First-principles data

MgZn3Se4 (P-43m), Ge at the Se position, chemically ordered alloy, elemental reservoirs (Δμi = 0 for all species) | r2SCAN with HSE06 band edges (remark: not checked against measurements) | energy of defect formation with the Fermi level at the gap centre: 4.13 eV | stable charge state q at midgap EF: 0.00 e
InAl3As4 (P-43m), Zn at the In position, chemically ordered alloy, elemental reservoirs (Δμi = 0 for all species) | rev-vdW-DF2 with HSE06 band edges (remark: not checked against measurements) | energy of defect formation with the Fermi level at the gap centre: -0.08 eV | stable charge state q at midgap EF: -1 e
inverse spinel zinc orthostannate (P4122), As at the O position, site 8d, coordination Zn ×3, Sn ×1, d_avg = 2.04 Å, μi = μi(pure element) | rev-vdW-DF2 with HSE06 band edges (remark: an unsure finite-size correction; not checked against measurements) | energy of defect formation with the Fermi level at the gap centre: 4.47 eV | stable charge state q at midgap EF: 3 e
luzonite Ga3AlAs4, Sr at the Ga position, chemically ordered alloy, elemental reservoirs (Δμi = 0 for all species) | rev-vdW-DF2 with HSE06 band edges (remark: not converged with the cell's size; not checked against measurements) | energy of defect formation with the Fermi level at the gap centre: 0.97 eV | stable charge state q at midgap EF: -1 e
Al8SbAs7 (F-43m), interstitial Mo, an ordered alloy, with the pure elements as reservoirs | hybrid DFT (HSE06) (remark: a lower state may be missing; a hybrid suits this metal reservoir poorly; not checked against measurements) | energy of defect formation with the Fermi level at the gap centre: 2.56 eV | stable charge state q at midgap EF: 1 e | formation energy at the VBM for charge state +2: 1.48 eV | formation energy at the VBM for charge state +1: 1.73 eV | formation energy at the VBM for charge state 0: 2.66 eV
hexagonal La2O3 (P-3m1), Cu on La's site, with the pure elements as reservoirs | r2SCAN with HSE06 band edges (remark: not checked against measurements) | energy of defect formation with the Fermi level at the gap centre: 7.71 eV | stable charge state q at midgap EF: -2 e
rhombohedral bismuth selenide (R-3m), Y at the Bi position, chemical potentials referenced to the elemental phases | r2SCAN+rVV10 with HSE06 band edges (remark: not checked against measurements) | energy of defect formation with the Fermi level at the gap centre: -4.22 eV | stable charge state q at midgap EF: 0.00 e
GaAlSb2 (P-4m2), Y at the Al position, chemically ordered alloy, elemental reservoirs (Δμi = 0 for all species) | r2SCAN+rVV10 with HSE06 band edges (remark: not checked against measurements) | energy of defect formation with the Fermi level at the gap centre: -0.06 eV | stable charge state q at midgap EF: 0.00 e
ferroelectric lithium tantalate, Ca at the Ta position, chemical potentials referenced to the elemental phases | hybrid DFT (HSE06) (remark: a hybrid suits this metal reservoir poorly; not checked against measurements) | energy of defect formation with the Fermi level at the gap centre: 4.96 eV | stable charge state q at midgap EF: -3 e | formation energy at the VBM for charge state +1: 6.71 eV | formation energy at the VBM for charge state -3: 13.10 eV
rhombohedral lithium niobate (R3c), As at the Li position, chemical potentials referenced to the elemental phases | hybrid DFT (HSE06) (remark: not checked against measurements) | energy of defect formation with the Fermi level at the gap centre: 1.47 eV | stable charge state q at midgap EF: 4 e | formation energy at the VBM for charge state +4: -8.79 eV | formation energy at the VBM for charge state +2: -2.61 eV
GaAl3P4 (P-43m), interstitial N atom, chemically ordered alloy, elemental reservoirs (Δμi = 0 for all species) | hybrid DFT (HSE06) (remark: a lower state may be missing; not checked against measurements) | energy of defect formation with the Fermi level at the gap centre: 1.88 eV | stable charge state q at midgap EF: 0.00 e | formation energy at the VBM for charge state +2: 1.42 eV | formation energy at the VBM for charge state +1: 1.51 eV | formation energy at the VBM for charge state 0: 1.88 eV | formation energy at the VBM for charge state -1: 3.37 eV
3C-gallium phosphide, Ca at the Ga position, chemical potentials referenced to the elemental phases | rev-vdW-DF2 with HSE06 band edges (remark: not checked against measurements) | energy of defect formation with the Fermi level at the gap centre: 0.55 eV | stable charge state q at midgap EF: -1 e
zinc blende boron phosphide, vanadium at the B position, chemical potentials referenced to the elemental phases | r2SCAN with HSE06 band edges (remark: not checked against measurements) | energy of defect formation with the Fermi level at the gap centre: 3.35 eV | stable charge state q at midgap EF: 0.00 e
hawleyite (cadmium sulfide), Br at the S position, chemical potentials referenced to the elemental phases | r2SCAN with HSE06 band edges (remark: not checked against measurements) | energy of defect formation with the Fermi level at the gap centre: -0.43 eV | stable charge state q at midgap EF: 1 e
PZT 50/50 (Pb2ZrTiO6) (R3m), Rh at the Ti position, chemical potentials referenced to the elemental phases | r2SCAN with HSE06 band edges (remark: not checked against measurements) | energy of defect formation with the Fermi level at the gap centre: 7.32 eV | stable charge state q at midgap EF: -1 e
MgZn7Se8 (F-43m), Pd at the Mg position, chemically ordered alloy, elemental reservoirs (Δμi = 0 for all species) | rev-vdW-DF2 with HSE06 band edges (remark: not checked against measurements) | energy of defect formation with the Fermi level at the gap centre: 3.59 eV | stable charge state q at midgap EF: 0.00 e